Simulation summary

[HSE06 on r2SCAN+rVV10 geometries] t-HfO2:Gd (P42/nmc) with 6.25% Gd on the cation sublattice and 1.56% charge-compensating V_O on the O sublattice, in-plane lattice fixed to the polar phase's (111) plane at -3% biaxial strain, most stable orientation of this phase, one Hf30Gd2O63 special quasirandom structure (remark: the same calculation in r2SCAN+rVV10 missed its lab check; the tetragonal cell is distorted, and is tetragonal only on average): energy relative to the polar Pca21 film = -51.8 meV per formula unit
[r2SCAN] amorphous In-Ga-Zn oxide (In:Ga:Zn = 1:2:1), In atom (bonded to 5 O and 1 H; to 5 O without the defect; 2.29 Å from the defect) at an O vacancy holding one H (charge -1; as H on metal; the missing O was bonded to 2 In and 1 Ga; nearest metals Zn at 1.6 Å, Ga at 1.7 Å, In at 2.3 Å, In at 2.5 Å and In at 3.7 Å) (remark: not checked against measurements; a learned potential made the glass; metals trap two of the electrons, and in HSE06 such forms are almost never as stable as charge +1; without the cell's charged background, about 0.2 eV higher per unit of positive charge; with the core hole its sign may differ): initial-state In 1s binding-energy shift (relative to its element's mean in the defect-free film) = 0.02 eV, initial-state In 1s binding-energy shift (relative to the same atom without the defect) = 0.18 eV
[G0W0@r2SCAN + r2SCAN relaxation energies] Ga3AlP4 (space group P-43m), Ba on Al's site, an ordered alloy (remark: not converged with the cell's size; not checked against measurements): transition level above valence band (+1/0) = 0.46 eV, transition level above valence band (0/-1) = 1.04 eV
[r2SCAN on HSE06 geometries] diamond-cubic germanium, point defect Hg(Ge), at the measured lattice, charge -1, spin 1/2, about Cs symmetry, nucleus: Ge with 4 Ge at 2.43 to 2.46 Å, 6.26 Å from the atom with the most spin (remark: probably depends on the cell's size; sensitive to the k-mesh; the isotropic part lacks core polarization): isotropic ⁷³Ge hyperfine coupling a = -3.28 MHz, axial ⁷³Ge hyperfine coupling b (A∥ = a + 2b) = -1.07 MHz
[LAK on r2SCAN geometries] a-In-Ga-O (cation ratio In:Ga = 2:1), O atom (bonded to 1 In and 2 Ga; 2.76 Å from the defect) at an O vacancy (charge +2; the missing O was bonded to 1 In and 2 Ga; nearest metals Ga at 2.1 Å, Ga at 2.2 Å, In at 2.3 Å, Ga at 3.2 Å and In at 3.5 Å) (remark: such values missed their lab check; a learned potential made the glass): quadrupole coupling C_Q of ¹⁷O = 5.89 MHz
[PBEsol + non-self-consistent spin-orbit coupling on rescaled r2SCAN geometries] AlOs (space group Pm-3m, #221), suspended (111)-oriented film, 1.82 nm in thickness,, 21-layer slab, Al-terminated on both sides: density of states at the Fermi level = 0.757 states/(eV atom)
[r2SCAN] amorphous In-Ga oxide (In:Ga = 1:5), Ga atom (bonded to 5 O at 1.88 to 2.08 Å), defect-free, quenched sample 7 (remark: such values missed their lab check; a learned potential made the glass): quadrupole coupling C_Q of ⁷¹Ga = -8.9 MHz, field-gradient asymmetry η = 0.80
[LDA] an SnS-type monolayer of SnSiSe2 (Si and Se above, Sn and Se below), uniform polarization reversal at fixed lattice (remark: not checked against measurements): switching barrier = 86.98 meV per 4-atom cell
[a mean-field microkinetic model on optB88-vdW//rev-vdW-DF2 (worse than guessing on published processes)] thermal ALD of Mo2N on Mo/N-terminated β-Mo2N(001) from MoCl5, then N2H4, doses: 10 Pa for 2 s then 100 Pa for 10 s, with 5 s purges (remark: this model missed its lab check; the model lacks some of a nitride's states, so a lack of growth may be false; saturation is unsure, as dense layers rebuild the surface; no growth of Mo2N, with solid MoCl3 favoured; that may be false, as this functional puts deposition too far uphill): net Mo growth per cycle (100 °C) = 0.00 atoms/nm², net N growth per cycle (100 °C) = 0.00 atoms/nm², net Mo growth per cycle (200 °C) = 0.00 atoms/nm², net N growth per cycle (200 °C) = 0.00 atoms/nm²
[HSE06 (relaxed in HSE06)] self-trapped holes (a peroxide at charge +2) in amorphous Ga-Zn oxide (Ga:Zn = 1:5) (remark: a learned potential made the glass; not checked against measurements, and a related check on crystals missed): standard deviation over sites at the top of the valence band of the effective correlation energy U = 0.52 eV
[rev-vdW-DF2] bilayer of ZrSSe (S-Zr-Se from the bottom) in AbC AbC stacking, stacking notation starts at the bottom, capitals mark anions (remark: not checked against measurements): electrostatic potential step (vacuum above minus below) = -54.4 mV, interlayer shear mode of rigid layers = 19.2 cm-1, interlayer breathing mode of rigid layers = 36.9 cm-1
[RPBE//rev-vdW-DF2] reaction Al(CH3)2Cl* → Al(CH3)Cl* + CH3* on Al-terminated γ-TiAl(110) precovered with 17.5 F per nm², in-plane cell area 1.37 nm² (remark: the layer has a lower arrangement that the search missed; the barrier may be too high, as the path starts above the reactants' lowest state; the surface itself rearranges; the search may have missed a lower arrangement of the layer; may include a further rebuilding of the surface; any barrier to entering the layer is left out; DFT didn't follow the whole path): energy of the transition state relative to the gas-phase reactant = 0.49 eV
[PBEsol at r2SCAN's lattice] cuprite cuprous oxide, V(O)–N(O) center, charge 0, Cs but nearly C2v symmetry, local vibrational mode: the highest of 3 (remark: its lab check passed, but had no case like this): harmonic wavenumber = 695 cm-1
[harmonic transition-state theory on r2SCAN+rVV10//rev-vdW-DF2] reaction Al(N(CH3)2)3* → Al(N(CH3)2)2* + N(CH3)2* on Al-terminated D023-ZrAl3(110) (remark: the same calculation in rev-vdW-DF2 missed its lab check on barriers): log10 of the forward rate constant in s⁻¹ (200 °C) = 5.8, log10 of the forward rate constant in s⁻¹ (300 °C) = 6.9, log10 of the forward rate constant in s⁻¹ (400 °C) = 7.7, log10 of the backward rate constant in s⁻¹ (300 °C, per site at unit coverages) = 0.2, log10 of the reaction probability per collision from the gas (300 °C) = 0.0
[ωB97M-V//ωB97X-D3(BJ)] reactant complex of the gas-phase abstraction Cu(P(CH3)3)Cp + Cl → Cu(P(CH2)(CH3)2)Cp + HCl, total electron spin 1/2 (remark: not checked against measurements): enthalpy at 298 K relative to the separated reactants = -224.0 kJ/mol
[HSE06] monoclinic HfO2 (space group P21/c), Ba on Hf's site next to Ta on Hf's site, charge 0, spin 1/2, about C1 symmetry, nucleus: Ta with 7 O at 1.85 to 2.24 Å, part of the defect, 4.68 Å from the atom with the most spin (remark: transition-metal guests' couplings missed their lab check; this charge is never the stable one; the isotropic part lacks core polarization; in a test radical the isotropic part was over 25% off the all-electron value): axial ¹⁸¹Ta hyperfine coupling b (A∥ = a + 2b) = 0.10 MHz
[RPBE//rev-vdW-DF2] reaction SiH3CH3* → CH3* + SiH3* on Ru/Si-terminated CsCl-type RuSi(110) precovered with 13.4 O per nm², in-plane cell area 0.97 nm² (remark: the surface itself rearranges; the layer rearranges into a lower form than its reference; it may split as it lands; the layer has a lower arrangement that the search missed; counts from the reactant's rearranged layer; the top may be too high, as its layer is in a higher form than the reactant's; may include a further rebuilding of the surface; the reactant is unbound in this method, so this means little): activation barrier from the adsorbed reactant = 4.64 eV
[HSE06] α-alumina (space group R-3c, #167), V(O)–Ge(Al) center, spin-polarized, total moment 0 μB at charge state -1 and 1 μB at charge state -2 (remark: such energies were too low in their lab check): vertical photoionization energy (electron release from charge -2) = 3.08 eV, vertical emission energy if radiative (hole capture at charge -2) = 5.03 eV
[HSE06] single F-for-O substitution in amorphous-phase In2O3, site: O, original bonds: In 2.12/2.12/2.18/2.25 Å, Fermi level: CBM, reference states: ½F2 and ½O2 (remark: a learned potential made the glass; not checked against measurements; one site in one model): formation energy (charge +1) = -1.50 eV
[rev-vdW-DF2] adsorbed SiF3 on Rh(100) (remark: this method missed its lab check): formation energy (against HF(g), SiH4(g) and H2(g)) = -4.99 eV
[r2SCAN+rVV10//rev-vdW-DF2] surface reaction CH3OH_ads → CH3O_ads + H_ads on Mo(321) with 3.6 × 10¹⁴ cm⁻² of preadsorbed N(CH3)2, in-plane cell area 1.11 nm² (remark: the same calculation in rev-vdW-DF2 missed its lab check on clean surfaces' barriers; any barrier to entering the layer is left out): energy of the transition state relative to the gas-phase reactant = -0.31 eV
[r2SCAN] diamond cubic silicon, Ni(i)–Se(Si) center, spin-polarized, total moment 1 μB at charge state +1 and 0 μB at charge state 0 (remark: such barriers missed their lab check, and real ones can be far lower): Marcus capture barrier (electron capture at charge +1) = 0.52 eV, Marcus capture barrier (hole capture at charge 0) = 1.41 eV
[r2SCAN+rVV10] unsupported ultrathin film of rutile-phase SnO2 (P42/mnm) consisting of 6 cation planes parallel to (100), 2×1 cell, on both faces each of 2 O replaced by 2 F, 30 Å² cell (remark: not checked against measurements): mean bond length in cation layer 1 (counted from the surface, mean of both faces) = 2.018 Å, mean bond length in cation layer 2 (counted from the surface, mean of both faces) = 2.059 Å, mean bond length in cation layer 3 (counted from the surface, mean of both faces) = 2.060 Å
[ωB97X-D3(BJ)] vapor-phase conversion of IrCl3 and Al(C2H5)3 into Ir(C2H5)Cl2 and Al(C2H5)2Cl by exchange of ligands (remark: a species has a lower, rearranged form): Ir-C distance (new bond in the first product) = 2.02 Å, Ir-C Mayer bond order (new bond in the first product) = 0.98, Hirshfeld charge on the Ir in the first product = 0.24 e